When Au incorporated on the C sublattice (Au_C) in 4H-SiC (polytype 4H, h site of the C sublattice, defect charge +1) is calculated with r2SCAN, the on-site force constant of Au (softest direction) is 16.5 eV/Å², the on-site force constant of Au (intermediate direction) is 16.5 eV/Å² and the on-site force constant of Au (stiffest direction) is 29.4 eV/Å².